Computed values

formula	symmetry	system	functional	remark	ionization energy [eV]
Sn2SSe3	Cm	sheet, 3 layers	PBEsol+D3	doubtful	6.04
SrTaNO2	Pmc21	(010) surface, 11.5 Å film	DFT (PBE)	-	5.55